crystal & symmetry & case & theory & cell parameter a [Å] & lattice constant b [Å] & c lattice constant [Å] & average distance from the dopant site to its 4 nearest neighbors [Å] & atomic volume change ΔΩ/Ω_0 [%] \\
\hline
In₆GaPAs₆ & Imm2, no. 44 & Mg incorporated on the In sublattice (site 4 of 6), on 1 of 12 sublattice sites & r2SCAN & 4.231 & 4.225 & 42.45 & 2.598 & -0.512 \\